Calculated properties

We ran HSE06+D3(BJ) on CdSn3O4 (Amm2) (-1% biaxial strain in the (001) plane) (remark: without LO-TO splitting) and found that its top optical phonon is 577 cm⁻¹.